{"formula": "TiAu3Zn2(1 1 0)", "sg": "No. 123", "case": "10.8 Å film", "xc": "LDA", "remark": "doubtful: it includes the strain energy of another functional's geometry", "surface energy σ [J/m^2]": 1.43}
{"formula": "NiBi4(1 0 0)", "sg": "No. 125", "case": "9.7 Å film", "xc": "r²SCAN", "remark": "doubtful: it includes the strain energy of another functional's geometry", "surface energy σ [J/m^2]": 0.33}